{"formula": "triclinic Ga2 Mn1 S2 Se2", "sg": "P1", "case": "Se(S)^{0} (site 1 of 2), 35-atom supercell, referenced to the pure elements", "xc": "r2SCAN+rVV10", "remark": "doubtful: it includes the strain energy of another functional's geometry", "energy of formation [eV]": 0.32}
{"formula": "rhombohedral Ni4 Sc3 Y1", "sg": "R-3m", "xc": "DFT (PBEsol)", "second-order elastic constant C33 [GPa]": 94.64, "second-order elastic constant C44 [GPa]": 50.39, "Poisson's ratio (Voigt–Reuss–Hill average)": 0.335, "polycrystalline P-wave velocity [km/s]": 5.013, "speed of sound (shear waves, polycrystal) [km/s]": 2.499, "Debye temperature derived from elastic moduli [K]": 330.4}
{"formula": "monoclinic As1 Sc4 Te4", "sg": "C2/m", "case": "V(Te)^{0} (5-fold site), periodic cell with 27 atoms", "xc": "MGGAC", "electronic density of states near the Fermi level (within about 0.4 eV) [states/eV per atom]": 0.420}
{"formula": "TiV2Ir", "sg": "F-43m", "xc": "DFT (PBEsol)", "E_f [eV/atom]": -0.50}
{"formula": "rhombohedral Ag1 Au2 Zn4", "sg": "R-3m", "case": "(0001) surface, film thickness 20.7 Å", "xc": "GAM", "surface energy [J/m²]": 0.54}
{"formula": "monoclinic Hf4 S1 Te9 Zr1", "sg": "Cm", "case": "2D sheet, 2L", "xc": "r2SCAN+D3(BJ)-ATM", "calculated bandgap energy [eV]": 0.00}
{"formula": "Cs2 Se1", "case": "(010) thin film, ~10 Å thick, outermost Cs replaced by K", "xc": "DFT-LDA", "calculated minimum direct band gap [eV]": 1.880}
{"formula": "TaNbP4", "sg": "P1", "xc": "TM", "calculated bandgap energy [eV]": 0.00}
{"formula": "Sn5S2Se8", "sg": "C2/m", "case": "sheet, 1 layer", "xc": "r2SCAN+D3(BJ)", "E_vac − E_CBM [eV]": 5.21}
{"formula": "trigonal Hf1 Se8 Ti1 Zr2", "sg": "P3m1", "case": "Sc(Zr) (site 1 of 2), 1 of 8 replaced", "xc": "r2SCAN+D3(BJ)", "energy of substitution [eV]": 0.16}
{"formula": "rhombohedral Cu1 Ge1 P1 S1", "sg": "R3m", "case": "(11-20) surface, film thickness 7.5 Å", "xc": "r2SCAN+rVV10+SOC", "ionization potential [eV]": 5.27}
{"formula": "tetragonal Ca5 Ge3", "sg": "I4/mcm", "case": "Sb(Ge) (8-fold site), 1 of 12 replaced", "xc": "PET-MAD-S 1.6 (machine-learned potential)", "energy of substitution [eV]": -1.53}